First-principles data

According to rev-vdW-DF2, CH2CCH* dissociation to CH2CC* + H* at the (211) surface of iridium (remark: not checked against measurements) has a ΔE_rxn (species adsorbed separately) of -0.41 eV.

According to ωB97M-V//r2SCAN+rVV10, the reaction GeH3* → GeH* + H2(g) (elimination from an adsorbed fragment; the group's H leaves with one of its own H atoms) at the two atoms of one dimer (Ge-GeH3 and Ge-H) on H/Ge(001)-(2×1), H-covered everywhere but the reaction site (surface cell area 2.56 nm²) (remark: not checked against measurements; the surface rearranged as it relaxed) has a reaction energy to the separated products of 1.35 eV, an energy change of reaction up to the adsorbed products of 1.30 eV and a desorption energy of the gaseous product of 0.05 eV.

At the r2SCAN with HSE06 band edges level, a Ti_i center in zinc blende carborundum (dopant-favourable growth limit, μ_Ti − μ_Ti(elemental) = -1.51 eV) (remark: a lower state may be missing; an unsure finite-size correction; not checked against measurements) shows a formation energy (charge +4, Fermi level at VBM) of 2.77 eV, a formation energy (charge +3, Fermi level at VBM) of 3.67 eV and a defect formation energy at mid-gap of 7.01 eV.

At the r2SCAN level, an In atom (neighbours O at 2.05, 2.13, 2.16, 2.26 and 2.37 Å; nearest metal Ga at 2.79 Å; 2.13 Å from the defect) at an O vacancy (charge +1; the missing O was bonded to 1 In, 1 Ga and 1 Zn; nearest metals Ga at 1.9 Å, In at 2.1 Å, Zn at 2.1 Å, Zn at 3.4 Å and Ga at 3.5 Å) in amorphous In-Ga-Zn oxide (In:Ga:Zn = 1:2:1) (remark: a learned potential made the glass; this form is never the stable one in HSE06) shows a s-orbital spin population in the atom's PAW sphere of 0.040 electrons, a p-orbital spin population in the atom's PAW sphere of 0.037 electrons and an atomic d spin population ρd within the PAW radius of 0.008 electrons.

At the PBEsol level, W_6 cluster adsorbed on Cu(111) (without surface reaction) (remark: the same calculation in r2SCAN+rVV10 missed its lab check; a larger cell may hold a lower, longer shape; rests on an intact structure that is metastable against reacting with the surface) shows an energy of the heaped or upright form less the flat-lying form of -0.52 eV.

At the r2SCAN level, nitrogen substituting for oxygen in amorphous InGaZnO4 (relative to half a molecule each of N2 and O2, electron chemical potential at the CBM, O site with original nearest neighbours Ga at 1.83, 1.85 Å and Zn at 1.96 Å) (remark: a learned potential made the glass; not checked against measurements, and a related check on crystals missed; one site in one model) shows a charged-state formation energy (q = +1) of 5.77 eV and a charged-state formation energy (q = -1) of 4.19 eV.

According to a mean-field microkinetic model on r2SCAN+rVV10//rev-vdW-DF2 (worse than guessing on published processes), thermal ALD of Rh on Rh(111) using Rh(hfac)(CO)2 followed by O3 (doses: 10 Pa for 2 s then 100 Pa for 10 s, with 5 s purges, hfac: hexafluoroacetylacetonate) (remark: this model missed its lab check; the model has no sink for the precursor's carbon, so any that stays limits growth; the slab's lower magnetic state isn't used; self-limited growth) has a net Rh deposition per ALD cycle at 400 °C of 5.5 atoms/nm².

At the r2SCAN+rVV10 level, tricarbonyl(1,3-cyclohexadiene)ruthenium adsorbed on hydroxylated monoclinic ZrO2(-111), with 4.5 bridging OH per nm² (not dissociated, surface concentration 0.75E14 cm-2) shows a deformation energy of the surface of 0.08 eV, an energy cost of distorting the adsorbate from its free geometry to its adsorbed geometry of 0.03 eV, an interaction energy of the deformed adsorbate and surface of -0.98 eV and an adsorption energy contribution from nonlocal vdW correlation of -0.54 eV.

According to transition-state theory on r2SCAN+rVV10, MoCl5 adsorbed on a full inhibitor layer of acetone (bound by acetone → C3H5O* + ½ H2; 4.6 per nm²), less one molecule per cell, on pristine Mo(110) (1.54 nm² surface unit cell) (remark: not checked against measurements; the inhibitors move aside, over an unknown barrier; with estimated vibrations) has an Arrhenius activation energy Ea,des for desorption of the intact molecule, T = 400 °C of 4.60 eV, a log10 of the attempt frequency for molecular desorption in s⁻¹ at 400 °C of 18.1, a base-10 logarithm of the rate constant for desorption of the intact molecule in s⁻¹ at 250 °C of -26.3, a base-10 logarithm of the rate constant for desorption of the intact molecule in s⁻¹ at 400 °C of -16.4 and a base-10 logarithm of the rate constant for desorption of the intact molecule in s⁻¹ at 550 °C of -10.1.

At the rev-vdW-DF2//r2SCAN+rVV10 level, the reaction O-Zr(NMe2)3* + NH3 → O-Zr(NH2)(NMe2)2* + HNMe2 (co-reactant's ligand exchange; following O-H* + Zr(NMe2)4 → O-Zr(NMe2)3* + HNMe2; the grafted Zr is bonded to one O and one OH of the surface) on hydroxylated (101) surface of α-cristobalite SiO2, 4.9 OH nm⁻², all single silanols (surface cell area 1.63 nm²) (remark: r2SCAN+rVV10 missed its lab check on barriers; a barrierless path may exist; a lower path may exist) shows an Ea from the adsorbed state of 1.09 eV and a transition-state energy relative to the separated reactants of 0.46 eV.

According to DD-r2SCAN, a Vac_Ga center in wurtzite gallium mononitride (global-minimum configuration found for each charge state) (remark: the spin is unsure; not checked against measurements) has a relaxation volume ΔV_rel of the 0 charge state of 2.7 Å³, a slope of the defect formation energy versus biaxial strain in the (001) plane (tensile positive) for charge state 0 of -53 meV/% and a formation energy change per unit tensile strain under [100] uniaxial stress, defect charge 0 of -18 meV/%.

According to ωB97M-V//r2SCAN+rVV10, tetrakis(ethylmethylamido)hafnium adsorbed on a full inhibitor layer of trimethoxy(propyl)silane (bound by Si(nPr)(OMe)3 + H* → SiC5H13O2* + CH4O; 2.5 per nm²), less one molecule per cell, on amorphous HfO2 with 6.7 OH per nm² (1.19 nm² cell) (remark: not checked against measurements; crowded by its periodic images; one patch of a glass that a learned potential made) has a molecular adsorption energy (negative if bound) of -1.10 eV.

According to r2SCAN, ZnO:Br (P63mc, [Br] = 2.6×10²¹ cm⁻³, 6.25% of O sites) (periodic neutral impurities, r2SCAN lattice of the undoped host, spin-orbit coupling neglected) (remark: not checked against measurements; the Fermi level is uncertain) has a penetration of the Fermi level into the conduction band of 1.705 eV.

According to CCSD(T)//ωB97X-D3(BJ), gaseous Al(OMe)3 (name: trimethoxoaluminium) (remark: not checked against measurements) has an IP_vert of 10.58 eV and an adiabatic IP (cation undergoes rearrangement) of 9.05 eV.

At the CCSD(T)//ωB97X-D3(BJ) level, the gas-phase dissociative ionization e⁻ + SnMeF → SnF + CH3⁺ + 2 e⁻ (remark: not checked against measurements) shows a minimum energy thermochemically required for the reaction at 0 K of 12.23 eV.

At the detailed balance with unit sticking on r2SCAN+rVV10//rev-vdW-DF2 level, AlH2Cl adsorbed on Al/Co-terminated CoAl(110) (remark: the same calculation in rev-vdW-DF2 missed its lab check on binding energies; the slab's lower magnetic state isn't used) shows a log10(k_des/s⁻¹) at 200 °C of -26.7, a log10(k_des/s⁻¹) at 300 °C of -19.3 and a log10(k_des/s⁻¹) at 400 °C of -14.1.

At the PBE0-D3(BJ) level, gaseous YCl3(NH3) shows a molecular dipole of 4.99 D, an orbital energy of the HOMO of -8.60 eV, a calculated HOMO–LUMO gap of 7.24 eV, a zero-point correction of 108.2 kJ/mol, a standard absolute molar entropy, 298 K of 402 J/(mol K) and a calculated harmonic wavenumber of the strongest IR absorption band of 359 1/cm.

At the a collision-limit estimate on ωB97M(2)//PBE0-D3(BJ) level, the gas-phase reaction [MoOF4]2 → 2 MoOF4 (remark: not checked against measurements; at the collision or kT/h limit) shows a log10 of the upper-bound first-order rate constant (s⁻¹) in the high-pressure limit at 400 °C of 13.1.

According to ωB97X-D3(BJ), the pre-reactive complex of Mo(CO)5 and HOSiH2OSiH2OH leading to MoH(OSiH2OSiH2OH)(CO)5 in the gas phase (singlet; second reactant: a molecular model of a pair of neighbouring silanols; surface modeled: silica) has a H-O bond length (bond that breaks during the reaction) of 0.97 Å, a Mayer bond order (MBO) of the H–O bond cleaved during the reaction of 0.89, a r(Mo–H) for the bond made in the reaction of 2.79 Å, a Mayer bond order of the Mo–H bond formed in the reaction of 0.02, a r(Mo–O) for the bond made in the reaction of 2.35 Å and a Mayer bond order of the Mo–O bond formed in the reaction of 0.23.

According to harmonic transition-state theory on rev-vdW-DF2, *Al(CH3)Cl → *AlCl + *CH3 on the Al-terminated (110) facet of Al3Ta (remark: this method missed its lab check on barriers; the saddle has no imaginary mode on a rigid slab) has a base-10 logarithm of the forward reaction rate constant in s⁻¹ at 200 °C of 4.9, a base-10 logarithm of the forward reaction rate constant in s⁻¹ at 300 °C of 6.3, a base-10 logarithm of the forward reaction rate constant in s⁻¹ at 400 °C of 7.3 and a log10 of the reverse reaction rate per site in s⁻¹ at unit coverages and 300 °C of 12.0.

According to r2SCAN-D4//PBE0-D3(BJ), the gas-phase reaction TeBr2 + NH3 → TeBr(NH2) + HBr (remark: not checked against measurements) has a ΔH(298 K) of reaction of 56.1 kJ/mol.

At the PBEsol + Boltzmann transport level, IrAl(110) in the CsCl structure with 4.0 × 10^14 O atoms/cm², deposited at random and then annealed (averaged over 2 independent structures, in-plane cell area 101 Å²) (remark: the same calculation in r2SCAN missed its lab check on pure metals; a wider cell would probably scatter more) shows a surface diffuseness 1 − p (0 = fully specular) of 0.524, a current-direction-averaged slope of film resistivity versus inverse thickness per surface, thick-film limit of 21.41 μΩ cm nm, a (ρ_film − ρ0)·t/2 for a thick film with two identical surfaces, j ∥ [001] of 16.87 μΩ cm nm and a (ρ_film − ρ0)·t/2 for a thick film with two identical surfaces, j ∥ [1-10] of 25.77 μΩ cm nm.

At the rev-vdW-DF2 level, an ordered monolayer of the carboxylic acid C13H23F3O2 (R-COOH → RCOO* + ½ H2, R = 12,12,12-trifluorododecyl) on clean ruthenium (0001) surface (areal density 3.97 nm⁻², 1-molecule supercell) (remark: this kind of calculation missed its lab check) shows a monolayer thickness (top atom of the uncoated surface to top atom of the molecules, excluding H) of 14.9 Å.

According to transition-state theory with Eckart tunneling on PBE0-D3(BJ)//ωB97X-D3(BJ), the gas-phase reaction CH3C(O)OH + SiH(NH2)3 → H2 + Si(NH2)3(OC(O)(CH3)) (second reactant: a molecular model of a hydride on nitride; surface modeled: silicon nitride) (remark: not checked against measurements) has a log10 k at 100 °C (high-pressure limit, k in cm³ molecule⁻¹ s⁻¹) of -24.8, a log10 k at 200 °C (high-pressure limit, k in cm³ molecule⁻¹ s⁻¹) of -22.9, a log10 k at 300 °C (high-pressure limit, k in cm³ molecule⁻¹ s⁻¹) of -21.6 and a log10 k at 400 °C (high-pressure limit, k in cm³ molecule⁻¹ s⁻¹) of -20.7.

According to PBEsol + Boltzmann transport with a constant mean free path, CaCu2Ge2 (No. 139) (r2SCAN-optimized geometry) (remark: the same calculation in r2SCAN missed its lab check) has a single-band carrier concentration at 295 K from the absolute value of the mean RH of 5.95 ×10²² cm⁻³ and a 295 K Hall mobility per nm of MFP of 0.852 cm²/(V s).

At the r2SCAN-D4//ωB97X-D3(BJ) level, the gas-phase dissociative electron attachment e⁻ + AuMe(PH3) → Au(PH3)⁻ + CH3 (remark: not checked against measurements) shows a minimum energy thermochemically required for the reaction at 0 K of 1.64 eV.

At the r2SCAN+rVV10 level, a shorted capacitor of wurtzite Al0.67Sc0.33N (0001) between RuO2-ended SrRuO3(001) electrodes (8 cation planes thick, ordered alloy with zigzag chains of the rarer cation, cubic perovskite SrRuO3 strained to fit the film, single domain) (remark: the same calculation in HSE06 missed its lab check; the electrode is strained by up to 6.2%; an electrode reconstructed; an interface reacted; a band edge is near the Fermi level in r2SCAN+rVV10, so carriers may spill into the film) shows a Φn (P pointing away from the interface) of 2.77 eV, an n-type Schottky barrier with polarisation pointing towards the interface of 1.43 eV, a Φp (P pointing away from the interface) of 0.06 eV and a hole Schottky barrier height with polarization pointing toward the interface of 1.40 eV.

At the HSE06 level, La2CuGe6 (No. 38) (DFT-r2SCAN optimised structure, b0 < a0 < c0) shows a ⟨vF⟩ of 8.12 ×10⁵ m/s.

At the r2SCAN+rVV10 level, the reaction C2H5S* + H* → EtSH at a full inhibitor layer of ethanethiol (bound by EtSH + OH* → C2H5S* + H2O; 4.5 per nm²) on a-Al2O3 with an OH site density of 7.2 sites/nm² (1.11 nm² surface unit cell) (remark: an unconfirmed saddle; one patch of a glass that a learned potential made; the slab has a lower form) shows a dTS(H–S) of the bond formed in the reaction of 1.41 Å, a dTS(O–H) of the bond cleaved in the reaction of 1.81 Å, a dTS(S–Al) of the bond cleaved in the reaction of 2.40 Å and a lower limit of the transition-state imaginary frequency of 45 1/cm.

At the r2SCAN+rVV10 + transition-state theory with a kT/h prefactor level, an undercoordinated Si atom with a dangling bond and bonds to one O and two Si near the dielectric-semiconductor interface in model 2 of the HfO2/SiO2/Si(001) stack (0.5 Å into the Si from interface 4, the lower (001) face of Si against SiO2, total charge 0, reaction: Si• + H2 → Si-H + H) (remark: one path at one site in one model; the released atom ends up bonded, not free; the same calculation in HSE06 missed its lab check) shows a base-10 logarithm of the zero-point-corrected forward rate in s⁻¹ at 125 °C of 2.5, a base-10 logarithm of the zero-point-corrected forward rate in s⁻¹ at 400 °C of 7.0, a decadic logarithm of the ZPVE-corrected rate constant of the reverse reaction in s⁻¹ at 125 °C of 1.1 and a decadic logarithm of the ZPVE-corrected rate constant of the reverse reaction in s⁻¹ at 400 °C of 6.2.

At the r2SCAN level, niobium tin carbide MAX phase (r2SCAN-optimized geometry) shows a ⟨vF⟩ of 7.16 ×10⁵ m/s.

At the LAK on r2SCAN geometries level, crystalline GaAs (F-43m) containing 6.25 Be_Ga impurities per hundred Ga sites (1.4×10²¹ cm⁻³) (periodic neutral impurities, r2SCAN lattice of the undoped host, spin-orbit coupling neglected) (remark: the same calculation in HSE06 missed its lab check) shows a calculated Eg(doped) − Eg(undoped), taken between host-like band edges of 0.046 eV.